Computed values

## wurtzite GaN (space group P63mc), As on N's site next to Be on Ga's site, charge 0, spin 1/2, about Cs symmetry, nucleus: Ga with 4 N at 1.94 to 1.95 Å, 4.77 Å from the atom with the most spin, mean of 2 alike
PBEsol on HSE06 geometries results
remark: the isotropic part lacks core polarization
⁶⁹Ga isotropic hyperfine coupling: 33.8 MHz
anisotropic part (A∥ − a_iso)/2 of the ⁶⁹Ga hyperfine interaction: 5.66 MHz